{"formula": "Heusler ScCu2In", "sg": "Fm-3m", "xc": "r2SCAN+rVV10", "bulk modulus [GPa]": 113}
{"formula": "Co1 Ge1 Mn1", "sg": "P63mc, #186", "xc": "r²SCAN", "bulk modulus [GPa]": 132}
{"formula": "B2 Fe4 Mn1 Si1", "sg": "I4/mcm, #140", "xc": "r²SCAN", "bulk modulus [GPa]": 205}
{"formula": "B1 Nb2 S1", "sg": "P63/mmc, #194", "xc": "r²SCAN", "bulk modulus [GPa]": 191}
{"formula": "InGa2AlO6", "sg": "Pna21", "xc": "r²SCAN", "bulk modulus [GPa]": 181}
{"formula": "Rh4 Si2 Zn1", "sg": "I4/mmm, #139", "xc": "r²SCAN", "bulk modulus [GPa]": 226}
{"formula": "Lu1 Os2 Si2", "sg": "I4/mmm, #139", "xc": "r²SCAN", "bulk modulus [GPa]": 187}
{"formula": "TaMn2B4", "sg": "Immm", "xc": "r²SCAN", "bulk modulus [GPa]": 263}
{"formula": "B2 TiZn", "xc": "r²SCAN", "bulk modulus [GPa]": 126}
{"formula": "Al3 Hf2 V1", "sg": "R-3m, #166", "xc": "r²SCAN", "bulk modulus [GPa]": 128}
{"formula": "Ag1 Li3", "sg": "Pmmn, #59", "xc": "r²SCAN", "bulk modulus [GPa]": 26}
{"formula": "Cd1 S1 Se4 Zn4", "sg": "Imm2, #44", "xc": "r2SCAN+rVV10", "bulk modulus [GPa]": 67}
{"formula": "Ge6 Ni6 Sc1", "sg": "P6/mmm, #191", "xc": "r²SCAN", "bulk modulus [GPa]": 158}
{"formula": "Al2 Mg1 Si2", "sg": "P-3m1, #164", "xc": "r²SCAN", "bulk modulus [GPa]": 70}
{"formula": "La1 Mn1 N1 P1", "sg": "P4/nmm, #129", "xc": "r²SCAN", "bulk modulus [GPa]": 48}
{"formula": "Ga1 In1 Se3", "sg": "P61, #169", "xc": "r2SCAN+rVV10", "bulk modulus [GPa]": 33}
{"formula": "Ba3 Mn1 Nb2 O9", "sg": "P-3m1, #164", "xc": "r²SCAN", "bulk modulus [GPa]": 143}
{"formula": "Co1 Cu2 O5 Si1", "sg": "C2/m, #12", "xc": "r2SCAN+U", "bulk modulus [GPa]": 122}
{"formula": "Ca1 Cd2 Se4 Zn1", "sg": "I-42m, #121", "xc": "r2SCAN+rVV10", "bulk modulus [GPa]": 50}
{"formula": "LaRhGa4", "sg": "Cmcm", "xc": "r2SCAN+rVV10", "bulk modulus [GPa]": 92}
{"formula": "O3 Sr1", "sg": "Aea2, #41", "xc": "r²SCAN", "bulk modulus [GPa]": 65}
{"formula": "O14 P4 Sr1 V2", "sg": "P-1, #2", "xc": "r2SCAN+U", "bulk modulus [GPa]": 73}
{"formula": "Al2 O12 Sn4", "sg": "P-1, #2", "xc": "r2SCAN+rVV10", "bulk modulus [GPa]": 76}
{"formula": "anti-bixbyite Ca3N2", "xc": "r²SCAN", "bulk modulus [GPa]": 73}
{"formula": "monoclinic Gd2MoO6", "xc": "r2SCAN+U", "bulk modulus [GPa]": 120}
{"formula": "Nb2 Sn1", "sg": "I4/mmm, #139", "xc": "r²SCAN", "bulk modulus [GPa]": 162}
{"formula": "Pd4 Th1", "sg": "P4/m, #83", "xc": "r²SCAN", "bulk modulus [GPa]": 152}
{"formula": "Cl8 Mn2 Na3", "sg": "P-1, #2", "xc": "r2SCAN+U+rVV10", "bulk modulus [GPa]": 25}
{"formula": "InAsS4", "sg": "I-4", "xc": "r2SCAN+rVV10", "bulk modulus [GPa]": 23}
{"formula": "N2 Ta1 Y1", "sg": "Pnma, #62", "xc": "r²SCAN", "bulk modulus [GPa]": 230}
{"formula": "In3AsP2", "sg": "Cc", "xc": "r²SCAN", "bulk modulus [GPa]": 65}
{"formula": "Hg1 Li2 Si1 Te4", "sg": "I-42m, #121", "xc": "r²SCAN", "bulk modulus [GPa]": 29}